formula	space group	system	theory	result
wolframite-type ScTaO₄	-	-3% [010] uniaxial strain	vdW-DF-cx	E_strain 4.955 meV atom⁻¹; uniaxial stress σ (positive in tension) -4.598 GPa
Mg5S3SeTe	Imm2	+2.25% shear strain between [100] and [010]	PET-OMat-S+D3(BJ) (machine-learned potential)	E_strain 0.425 meV atom⁻¹; shear stress 0.241 GPa
In₄Sb₃P	Cm, No. 8	+2% [001] uniaxial strain	BEEF-vdW	E_strain 2.142 meV atom⁻¹; uniaxial stress σ (positive in tension) 1.028 GPa
Pb3SnSe4	R-3m	-3% biaxial strain in the (0001) plane, other dimensions held	DFT-LDA	E_strain 21.11 meV atom⁻¹; average in-plane normal stress (+ tensile, − compressive) -4.497 GPa
In2Al3P4Sb	R3m	+2% biaxial strain in the (11-20) plane, other dimensions held	PET-OMat-S (machine-learned potential)	E_strain 9.098 meV atom⁻¹; average in-plane normal stress (+ tensile, − compressive) 2.821 GPa
SnSi₇	I4̄2m, No. 121	-3% biaxial strain parallel to (001), zero out-of-plane strain	r2SCAN meta-GGA	E_strain 26.84 meV atom⁻¹; average in-plane normal stress (+ tensile, − compressive) -7.054 GPa
Ga₂PAs	P3m1, No. 156	(0001) in-plane biaxial strain of -1%	SevenNet-0 (machine-learned potential)	E_strain 1.679 meV atom⁻¹; average in-plane normal stress (+ tensile, − compressive) -1.221 GPa
Ga₃Al₂Bi₃Sb₂	C2, No. 5	+2.4% biaxial strain parallel to (001), zero out-of-plane strain	r2SCAN meta-GGA	E_strain 11.65 meV atom⁻¹; average in-plane normal stress (+ tensile, − compressive) 2.406 GPa